formula	case	method	remark	¹⁷O quadrupolar coupling constant C_Q [MHz]
amorphous InGaZnO4 cooled from the melt at 3 K/ps	O atom (bonded to 3 In; 1.77 Å from the defect) at interstitial H (charge -1; as a hydroxyl; nearest metals Ga at 2.4 Å, In at 2.5 Å, In at 2.8 Å, In at 3.2 Å and Zn at 3.3 Å)	HSE06 on r2SCAN geometries	such values missed their lab check; a learned potential made the glass; it may ionize in a larger cell; metals trap two of the electrons, and in HSE06 such forms are almost never as stable as charge +1; includes a lasting rearrangement of the glass; the sign means little, as η is near 1	4.46